Simulation summary

[r2SCAN+SOC] CuPtSc3 [P2/m, No. 10], superlattice with a 1 + 1 repeat: V/N = 20.0 Å^3/atom
[DFT-LDA] Mo6MgCd [Pm-3], 1 + 1 superlattice: calculated band gap = 0.00 eV
[rMGGAC] MnPtSe2S2 [Cm], 1 + 1 superlattice: R at 589 nm = 40.52 %, refractive index at 589 nm = 3.651, extinction coefficient κ (λ = 589 nm) = 1.710, refractive index at 193 nm = 1.382, extinction coefficient κ (λ = 193 nm) = 1.131
[SevenNet-0 (machine-learned potential)] GeNiRuSiSr [Imm2, No. 44], superlattice with a 1 + 1 repeat: Voigt–Reuss–Hill shear modulus = 29.59 GPa, E_VRH = 77.03 GPa, ω_max(Γ) of the simulation cell = 384.5 cm-1, Hill-averaged Poisson ratio = 0.301, longitudinal sound velocity vl (polycrystalline) = 4.095 km s⁻¹, polycrystalline shear wave velocity = 2.183 km s⁻¹
[HSE06 hybrid DFT] LiMg2Y [P4/mmm, No. 123], superlattice with a 2 + 2 repeat: V/N = 24.6 Å^3/atom
[PET-OMat-S (machine-learned potential)] AsPS2U2 [P4/nmm, No. 129], superlattice with a 1 + 1 repeat: elastic tensor component C44 = 62.27 GPa, Hill-averaged Poisson ratio = 0.233, longitudinal sound velocity vl (polycrystalline) = 4.325 km s⁻¹, polycrystalline shear wave velocity = 2.551 km s⁻¹, θD^el = 313.9 K
[PET-OMAD-S (machine-learned potential)] BaSrMgZnSi2 [Pmm2], 1 + 1 superlattice: compression modulus = 42 GPa
[BLYP] Si4TaV [P4/mmm, No. 123], superlattice with a 1 + 1 repeat (remark: doubtful: it includes the strain energy of another functional's geometry): formation energy = 0.00 eV per atom